Calculated properties

According to PET-OMat-S+D3(BJ) (machine-learned potential), SeTe4Zn5 (Imm2) (under biaxial strain of +2.25% in the (001) plane) has a volume of 27.5 Å^3/atom. At the MS2 level, CGe5 (P3m1) shows a calculated band-gap energy of 0.00 eV. At the PBEsol level, 2H delafossite AlCuO2 shows a formation energy per atom of -2.16 eV/atom. At the PBE+D3(BJ) level, Mo3S2Se6W (Cm) (under biaxial strain of -3% in the (100) plane) shows a hole effective mass (harmonic mean over directions) of 1.314 mₑ, a total energy per atom referenced to zero strain of 27.22 meV per atom and a mean in-plane stress (negative in compression) of -7.957 GPa. According to PBEsol, FeMnNi5Pd (P4/mmm) (under biaxial strain of -2.25% in the (001) plane) has a strain perpendicular to the (001) plane of 2.556 %. At the SevenNet-l3i5 (machine-learned potential) level, BaSrGe2S6 (P-6m2) shows a volume of 23.5 Å^3/atom. According to SevenNet-0 (machine-learned potential), AgF4Lu (R-3m) has an isotropic shear modulus μ (Hill approximation) of 20.03 GPa, a Young's modulus (Voigt–Reuss–Hill average) of 54.88 GPa, a single-crystal elastic constant C11 of 124.9 GPa, a single-crystal elastic constant C12 of 65.76 GPa, a single-crystal elastic constant C13 of 44.87 GPa and a single-crystal elastic constant C33 of 90.08 GPa. At the PBEsol level, Ni (P6/mmm) shows a D_calc of 9.197 g cm⁻³, a mean nearest-neighbor separation of 2.305 angstrom, a lattice parameter along the a axis of 3.927 angstrom, a lattice parameter c of 2.380 angstrom and a minimum Ni–neighbor distance d_min of 2.267 angstrom. Experiment gives Ni (α) a density of 8.9 g/cm³ (293 K). At the PBEsol level, Hg5Se4Te (I-4m2) (uniaxially strained by +2% along [001], zero transverse strain) shows a mean nearest-neighbor separation of 2.695 angstrom, a shortest bond length from Te to its first coordination sphere of 2.807 angstrom and a largest Te–ligand distance in the first coordination shell of 2.807 angstrom. According to revPBE+D3(BJ), Al4SSe3 (P3m1) (under biaxial strain of -1.5% in the (0001) plane) has an electron effective mass m* of 0.87 mₑ. At the PBE level, Fe4ScV (P-3m1) shows a formation energy per atom of -0.14 eV/atom. According to PBEsol, La4ZnAs4O (P-43m) (-3% biaxial strain in the (001) plane) has a volume of 23.6 Å^3/atom. According to r²SCAN, FeMnPt2 (Pmmm) (remark: not the ground state; doubtful: it includes the strain energy of another functional's geometry) has a formation energy per atom of -0.48 eV/atom. At the PBEsol level, AsCdISr (Pmm2) shows a formation energy per atom of -0.73 eV/atom. At the PBE level, AlAsIn2N2 (Pm) (in the unit cell of In2AlN2P) shows a calculated band-gap energy of 0.00 eV. According to PBE+D3(BJ), I7Nb3Se (P6_3mc) (P = 2 GPa) has a lattice parameter along the a axis of 7.461 angstrom, a lattice parameter c of 12.98 angstrom, a D_calc of 6.612 g cm⁻³, a mean nearest-neighbor separation of 2.718 angstrom and an average of the 8 shortest interatomic distances from the Nb site of 2.828 angstrom.